First-principles data

diamond cubic elemental silicon, substitutional Se next to substitutional Ga, charge 0, spin 1/2, about C3v symmetry, nucleus: Si with 4 Si at 2.35 to 2.36 Å, 3.86 Å from the atom with the most spin, mean of 3 alike by r²SCAN on HSE06 geometries (remark: probably depends on the cell's size; the isotropic part lacks core polarization) → isotropic part of the ²⁹Si hyperfine tensor -10.9 MHz, ²⁹Si anisotropic hyperfine parameter b (with A∥ = a + 2b) -0.77 MHz
4H-carborundum (P63mc, no. 186), Mg-on-Si substitution next to antisite C on the Si sublattice, 4H polytype, charge 0, spin 1, on the hexagonal site of Si and the quasi-cubic site of Si, about C1 symmetry, nucleus: Si with 4 C at 1.82 to 1.89 Å, 1.86 Å from the atom with the most spin by PBEsol on HSE06 geometries (remark: the ground state is unsure; the isotropic part lacks core polarization) → isotropic part of the ²⁹Si hyperfine tensor 15.7 MHz, ²⁹Si anisotropic hyperfine parameter b (with A∥ = a + 2b) 0.17 MHz